Calculated properties

1. Ga(C₂H₄)(C₂H₅)₂ + HBr abstraction channel of the gas-phase Br + Ga(C₂H₅)₃ reaction: transition-state theory with Eckart tunneling on ωB97M-V//ωB97X-D3(BJ) (remark: the pair may be trapped as a complex) log10 of the rate constant in cm³ molecule⁻¹ s⁻¹ (100 °C, high-pressure limit) -13.9, log10 of the rate constant in cm³ molecule⁻¹ s⁻¹ (200 °C, high-pressure limit) -13.5, log10 of the rate constant in cm³ molecule⁻¹ s⁻¹ (300 °C, high-pressure limit) -13.2, log10 of the rate constant in cm³ molecule⁻¹ s⁻¹ (400 °C, high-pressure limit) -12.9
2. Si-Ge bond oxidation of the SiGe model cluster SiH(GeH₃)₂-GeH₃ by aqueous peroxyacetic acid/HF, 3 more explicit waters, c(etchant) = 1 mol/L, etchant preassembled, oxidation in one step: r2SCAN-D4/SMD//B3LYP-D4 (remark: this method missed its lab check; the change with temperature is unreliable; ωB97M-V's barriers for Ge and SiGe are far above those from measured etch rates) log10 of the Eyring rate per bond in s⁻¹ (80 °C, 1 mol/L of preassociated etchant) -0.3
3. cubic Rh (Fm3̄m), F-O complex (off-center substitutional F at the Rh site, interstitial O), periodic simulation cell of 108 sites: DFT-r2SCAN (remark: not checked against measurements; may include binding to the vacancy beside F; the interaction reaches far, so further shells and periodic images may matter) binding energy (of the most stable configuration found, positive if they attract) 1.224 eV
4. fluorinated α-Al2O3(0001), with 15.3 bridging F per nm², after adsorbing 5.8 HF per nm², 1.37 nm² cell: r2SCAN+rVV10 (remark: a rebuilt layer, which a real surface needn't reach) mean Bader charge before the modification (lifted surface Al bonded to 3 F of the added atoms) 2.62 e, mean Bader charge after the modification (lifted surface Al bonded to 3 F of the added atoms) 2.65 e, mean length of the intact back bonds to F before the modification (lifted surface Al bonded to 3 F of the added atoms) 1.816 Å, mean length of the intact back bonds to F after the modification (lifted surface Al bonded to 3 F of the added atoms) 1.815 Å
5. amorphous HfO₂ surface carrying 6.7 × 10¹⁴ OH/cm², band of the bend of OH bonded to two Hf (the 3rd highest in wavenumber of 6 such; 3 modes per cell), supercell cross-section 1.2 nm²: r2SCAN+rVV10 (remark: such values missed their lab check in r2SCAN+rVV10; one small patch, and a learned potential made the glass) harmonic wavenumber (intensity-weighted mean) 801 cm-1, harmonic wavenumber with D in place of H 604 cm-1
6. hydroxylated wurtzite ZnO(10-10), with 3.0 terminal OH, 3.0 bridging OH and 3.0 H2O per nm², O atom (in C5H7O2; bonded to C, and to Zn of the surface; one of 2 alike) of reacted acetylacetone (enol) (split into C5H7O2 (on Zn) and H (on O)), coverage 0.75 per nm²: PBEsol ΔSCF on r2SCAN+rVV10 geometries (remark: not checked against measurements; other products may be lower) core-level O 1s binding-energy shift (relative to O bonded to C in gaseous Hacac) -1.36 eV
7. amorphous ternary oxide containing indium and gallium in a mole ratio of 2 to 1, In atom (bonded to 5 O at 2.07 to 2.20 Å), defect-free quenched configuration #6: r2SCAN with semicore states (remark: such values missed their lab check, which had only other elements; a learned potential made the glass) quadrupole coupling C_Q of ¹¹⁵In 251 MHz
8. substitutional Y on the W site with an adjacent H adatom in freestanding single-layer 2H-WS₂: DFT-HSE06 (remark: the same atoms are lower as another defect; such values missed their lab check) transition level above valence band (0/-1) 0.99 eV, transition level below conduction band (0/-1) 1.38 eV, transition level relative to the vacuum level (0/-1) -5.13 eV, transition level above valence band (-1/-2) 2.07 eV, transition level below conduction band (-1/-2) 0.29 eV, transition level relative to the vacuum level (-1/-2) -4.04 eV
9. glassy InGaZnO₄, O atom (neighbours Ga at 1.84 Å (which has 4 O), Ga at 1.87 Å (3 O), Zn at 1.94 Å (5 O); 3.18 Å from the defect) at an O vacancy holding one H (charge 0; as H on metal; the missing O was bonded to 1 Ga and 3 Zn; nearest metals Zn at 1.7 Å, Zn at 1.9 Å, Ga at 2.1 Å, Zn at 2.2 Å and In at 3.4 Å): HSE06 on r2SCAN geometries (remark: not checked against measurements; a learned potential made the glass; it may ionize in a larger cell; this form is never the stable one in HSE06) isotropic ¹⁷O hyperfine coupling -40.2 MHz, principal ¹⁷O hyperfine value (smallest in size) -27.7 MHz, principal ¹⁷O hyperfine value (middle in size) -28.2 MHz, principal ¹⁷O hyperfine value (largest in size) -64.7 MHz
10. Q³ α-cristobalite SiO₂(101) surface (4.9 SiOH nm⁻²), gain peak (mostly the O-H stretch of hydrogen-bonded OH bonded to Si; the higher in wavenumber of 2 such) in the infrared difference spectrum (after less before, reacting groups only, field normal to the surface, 20 cm-1 line width) of the step O-SiMe3* + SiH2(NEt2)2 → O-SiH2(NEt2)* + SiMe3(NEt2) (earlier: SiMe3(NMe2) binds at O-H and loses NMe2 as HNMe2), supercell cross-section 1.6 nm²: r2SCAN+rVV10 (remark: such values missed their lab check in r2SCAN+rVV10; the product may have lower forms) harmonic wavenumber 3560 cm-1
11. dissociation of adsorbed CFO into adsorbed CO and F on Ir(100): rev-vdW-DF2 (remark: this method missed its lab check) activation barrier from the adsorbed reactant 0.42 eV
12. homogeneous gas reaction Pt(CH₃)₂(CO)₂ + CH₃ → Pt(CH₂)(CH₃)(CO)₂ + CH₄ (abstraction route): ωB97X-D3(BJ) Hirshfeld charge on the Pt in the first product 0.25 e, C-H distance (new bond in the second product) 1.10 Å, C-H Mayer bond order (new bond in the second product) 1.00, Hirshfeld charge on the C in the second product -0.17 e
13. As adsorbed on free-standing single-layer 2H-MoS₂: DFT-HSE06 (remark: the same atoms are lower as another defect; such sites, shapes and spins missed their lab check) height of the As atom above the sheet's outer atomic plane (charge 0) 2.15 Å, Bader charge of the As atom (charge 0) 0.20 e, net spin moment (charge -1) 0.0 μB, distance from the As atom to its nearest neighbour, S (charge -1) 2.08 Å, height of the As atom above the sheet's outer atomic plane (charge -1) 2.12 Å, Bader charge of the As atom (charge -1) 0.03 e
14. gas-phase metathesis of YCl₃ with SiH₃N(CH₃)₂ to form Y(N(CH₃)₂)Cl₂ and SiH₃Cl: collision-limit rate theory on PBE0-D3(BJ)//ωB97X-D3(BJ) (remark: not checked against measurements; no saddle was found, and the real rate may be far lower; the pair may be trapped as a complex) log10 of an upper bound on the rate constant in cm³ molecule⁻¹ s⁻¹ (100 °C, high-pressure limit) -18.6, log10 of an upper bound on the rate constant in cm³ molecule⁻¹ s⁻¹ (200 °C, high-pressure limit) -16.8, log10 of an upper bound on the rate constant in cm³ molecule⁻¹ s⁻¹ (300 °C, high-pressure limit) -15.6, log10 of an upper bound on the rate constant in cm³ molecule⁻¹ s⁻¹ (400 °C, high-pressure limit) -14.7
15. monoclinic O₂Zr, carbon-for-oxygen substitution adjacent to a gallium-for-zirconium substitution, charge +2, spin 1/2, on the O site with 3 Zr at a mean 2.09 Å, about C1 symmetry, nucleus: Ga with 1 C at 1.90 Å and 4 O at 1.93 to 2.04 Å, part of the defect, 1.9 Å from the atom with the most spin: DD-PBE0 on HSE06 geometries quadrupole coupling eQVzz/h of ⁶⁹Ga -28.7 MHz, net spin on the atom (in its Voronoi cell) 0.033 electrons
16. COOH on I/Mo(321) at an I precoverage of 5.4 atoms/nm², cell cross-section 1.11 nm^2: rev-vdW-DF2 net Bader charge on the adsorbate -0.89 e, work function change on adsorption 0.16 eV, highest harmonic wavenumber of the adsorbate 3495 cm-1
17. amorphous In-Ga-Zn oxide (In:Ga:Zn = 1:4:1), Zn atom (neighbours O at 1.93, 1.98 and 2.00 Å; H at 1.70 Å; nearest metal Ga at 2.98 Å; 1.7 Å from the defect) at an O vacancy holding one H (charge -1; as H on metal; the missing O was bonded to 2 Ga and 1 Zn; nearest metals Ga at 1.3 Å, Ga at 1.7 Å, Zn at 2.1 Å, Ga at 3.0 Å and Ga at 3.5 Å): LAK ΔSCF on r2SCAN geometries (remark: not checked against measurements; a learned potential made the glass; metals trap two of the electrons, and in HSE06 such forms are almost never as stable as charge +1; without the cell's charged background, about 0.2 eV higher per unit of positive charge) core-level Zn 2p binding-energy shift (relative to its element's mean in the defect-free film) 0.20 eV
18. cubic Al₃Sc (Pm3̄m), randomly distributed Mg_Al substitutional defects, 8% of Al sites, equivalent to 5.8 per 100 total lattice sites, no thermal vibrations, isotropic average: LDA + Kubo-Greenwood on PBEsol geometries residual resistivity 10.6 μΩ cm, residual resistivity per defect concentration 1.8 μΩ cm per % of sites
19. trivalent Si center back-bonded to two Si atoms and one O atom near the Si(001)/HfO₂ interface, 0.4 Å into the Si from interface 1, the upper (001) face of Si against HfO2, total charge 0, reaction: Si• + HCl → Si-Cl + H: DFT-HSE06 (remark: one path at one site in one model; the released atom ends up bonded, not free; an end point may not be fully relaxed; the climb out of an intermediate well exceeds this barrier; more than one step, with one saddle converged; the path dips below its end; the products have a lower arrangement; not checked against measurements) reverse barrier 0.83 eV
20. amorphous ternary oxide containing indium and gallium in a mole ratio of 3 to 1, O atom (bonded to 3 In; 1.94 Å from the defect) at interstitial H (charge +1; as a hydroxyl; nearest metals Ga at 2.5 Å, In at 2.6 Å, In at 2.9 Å, In at 3.0 Å and In at 3.1 Å): HSE06 on r2SCAN geometries (remark: such values missed their lab check; a learned potential made the glass) quadrupole coupling C_Q of ¹⁷O 3.78 MHz
21. the aqueous cleavage of the Si-C bond of Si(OH)3-CH3 (a cluster model of a low-k organosilicate) by acid hydrolysis with H3O⁺, 2 further explicit waters, etchant at 1 mol/L, an alternative to the lowest path found, dissociative path: ωB97M-V/C-PCM//B3LYP-D4 (remark: this method missed its lab check; probably too high, as the hydronium must stay beside the bond) Gibbs energy barrier at 25 °C (largest rise from the reactants or any minimum reached first) 170.1 kJ/mol
22. SiH₂I₂ + CH₃C(O)OH → SiH₂IOC(CH₃)(O) + HI (gas-phase protonolysis): transition-state theory with Eckart tunneling on ωB97M-V//ωB97X-D3(BJ) (remark: this method missed its lab check on rates) log10 of the reaction probability per collision (100 °C, high-pressure limit) -12.4, log10 of the reaction probability per collision (200 °C, high-pressure limit) -11.0, log10 of the reaction probability per collision (300 °C, high-pressure limit) -10.1, log10 of the reaction probability per collision (400 °C, high-pressure limit) -9.4
23. Si(001)-(2×1):H surface (termination intact outside the sites involved), band of the umbrella of CH3 bonded to Si (one mode per cell) at the reacting site after the step SiH3CH3(g) → SiH3* + CH3* (at the two atoms of one dimer (bare Si and bare Si)), supercell cross-section 2.4 nm²: rev-vdW-DF2 (remark: the product may have lower forms) harmonic wavenumber 1227 cm-1
24. attack of HF₂⁻ in water that breaks the Si-Si bond of Si(OSiH₃)(SiH₃)₂-SiH₃ (a model cluster for native-oxide-covered silicon), plus 3 explicit H2O, etchant conc. 1 M, proceeding associatively: ωB97M-V/C-PCM//B3LYP-D4 (remark: this method missed its lab check) Gibbs energy barrier at 25 °C (largest rise from the reactants or any minimum reached first) 78.4 kJ/mol, log10 of the Eyring rate per bond in s⁻¹ (25 °C, 1 mol/L of etchant) -0.9